Calculations on the (010) facet of TaMoN (tantalum molybdenum nitride) (Cm) (thickness t = 4.4 Å) with r2SCAN yield a calculated band gap of 0.0 eV.

With PBEsol, we obtain for PdTl2BrCl5 (I4mm) a calculated band gap of 0.6 eV.

Calculations on the (100) surface of Mg2HgZn2Te5 (Imm2) (8.9 Å film) with HISS yield a calculated band gap of 2.8 eV.

Calculations on the (001) facet of Ti$_{3}$Zn$_{2}$O (titanium zinc oxide) (P4$_{1}$32) (thickness t = 6.7 Å) with HISS yield a calculated band gap of 0.0 eV.